Calculated properties

A (010) slab of AuCa2Ge2 [C2/m] (8.9 Å thick film) was studied in vdW-DF3-opt1, where its density of states within about 0.2 eV of the Fermi level equals 0.432 states/eV per atom.